Calculated properties

(001)-oriented polar orthorhombic Hf<sub>0.5</sub>Zr<sub>0.5</sub>O<sub>2</sub> (space group Pca2_1) between short-circuited oxygen-terminated IrO<sub>2</sub>(100) electrodes, 8 cation planes thick, ordered alloy, rutile IrO2 strained to fit the film, abrupt single-domain model, polarization counted from cubic fluorite, with 1/2 O removed for each outermost cation at its top interface, polarized toward the top interface by spin-polarized r2SCAN+rVV10 on geometries relaxed without spin (remark: not checked against measurements; an electrode reconstructed; the film became distorted at an interface; the reference film became distorted at an interface; includes any change in the interface's reconstruction) → relative formation energy ΔE<sub>f</sub> (stoichiometric interface as zero, O<sub>2</sub> reservoir at 0 K, uncorrected) 3.11 eV per O removed
a shorted capacitor of polar (Pca21) Hf0.5Zr0.5O2 (001) between O-ended RuO2(100) electrodes, 8 cation planes thick, ordered alloy, rutile RuO2 strained to fit the film, abrupt single-domain model, polarization counted from cubic fluorite, with 1/2 O removed for each outermost cation at its top interface, polarized toward the top interface, polarity named as it started by PBEsol with a finer k-mesh on r2SCAN+rVV10 geometries (remark: not checked against measurements; the film didn't stay uniform, so its phase and any polarization are only the starting ones; the relaxation didn't fully converge; an electrode reconstructed; an energy is sensitive to spin; the reference film became distorted at an interface; includes any change in the interface's reconstruction) → relative formation energy ΔE<sub>f</sub> (stoichiometric interface as zero, O<sub>2</sub> reservoir at 0 K, uncorrected) 3.15 eV per O removed
(111)-oriented polar orthorhombic ZrO<sub>2</sub> (space group Pca2_1) between short-circuited (0001)-oriented ruthenium electrodes, 6 cation planes thick, hcp Ru strained to fit the film, abrupt single-domain model, polarization counted from cubic fluorite, with 1 O removed for each outermost cation at its top interface, polarized toward the top interface by PBEsol with a finer k-mesh on r2SCAN+rVV10 geometries (remark: not checked against measurements; includes any change in the interface's reconstruction) → relative formation energy ΔE<sub>f</sub> (stoichiometric interface as zero, O<sub>2</sub> reservoir at 0 K, uncorrected) 4.00 eV per O removed